DFT results

ZnIn3AsSe4 (P1, no. 1) | QSGW with the vertex | QP energy gap at the vertex-corrected QSGW level 2.04 eV | Eg^dir (QSGW + vertex) 2.04 eV
AgAlGeSe4 (I-4) | QSGW with the vertex | QP energy gap at the vertex-corrected QSGW level 2.87 eV | Eg^dir (QSGW + vertex) 2.94 eV [measured: AgAlGeSe4 (phase not stated): optical gap = 2.02 eV (298 K)]